formula, space group, method, εs
AgInGeS4, I-4, DFT-PBEsol, 9.8